First-principles data

At the r2SCAN level, Cr at the coincidence-lattice interface between Cu(111) and Si-terminated 3C-SiC(111) (solute replacing the most compressed Cu atom, one per 0.72 nm², 13:9 surface-cell coincidence, 13.9° rotation, strain on SiC -1.4% and -1.4%) (remark: not checked against measurements; an idealized interface, with no sites tried inside the SiC) shows a solute binding energy relative to a substitutional site in bulk Cu, negative if bound of 0.05 eV.
According to r2SCAN, the In atom at a Σ9 [1-10] asymmetric tilt boundary with (111)/(-1-15) boundary planes in fcc Cu (solute swapped for a Cu atom 3.4 Å from the plane of the boundary, one per 1.00 nm² of boundary area) (remark: this method missed its lab check) has a solute binding energy relative to a substitutional site in bulk Cu, negative if bound of -0.28 eV.
According to PBEsol, Ca segregant at the coincidence interface between Cu(111) and β-Si3N4(0001) (interfacial solute density of one atom per 0.50 nm², 9:1 surface cells in coincidence at 0°, Si3N4 side strained by -0.3% and -0.3%) (remark: not checked against measurements; an idealized interface, with no sites tried inside the Si3N4) has an E_seg at the most favorable segregation site, relative to a substitutional site in bulk Cu (negative if bound) of -2.11 eV.
At the RPBE level, Y segregant at the Al-terminated Cu(111)/α-Al2O3(0001) coincidence interface (interfacial solute density of one atom per 0.72 nm², 13:4 surface cells in coincidence at 13.9°, Al2O3 side strained by -4.2% and -4.2%) (remark: not checked against measurements; an idealized interface, with no sites tried inside the Al2O3; the cell's two interfaces act on each other across the thin layer; a lower, rearranged form isn't counted) shows an E_seg at the most favorable segregation site, relative to a substitutional site in bulk Cu (negative if bound) of -2.97 eV.
At the r2SCAN level, F at the Cu(111)/B1-TaN(111) CSL interface (Ta termination) (lowest-energy interstitial position, area per solute 0.72 nm², commensurate at 13:9 surface cells, twist angle of 13.9°, in-plane strains of -2.3% and -2.3% in TaN) (remark: not checked against measurements; an idealized interface, with no sites tried inside the TaN; the partner has distorted) shows a solute binding energy relative to a substitutional site in bulk Cu, negative if bound of -1.49 eV.
At the PBEsol level, In at the coincidence interface of Cu(001) with TiN(001) (one solute atom per 0.83 nm², matched at 13:9 surface cells, rotated by 33.7°, TiN strained by 1.5% and 1.5%) (remark: not checked against measurements; an idealized interface, with no sites tried inside the TiN) shows an E_seg at the most favorable segregation site, relative to a substitutional site in bulk Cu (negative if bound) of -0.85 eV.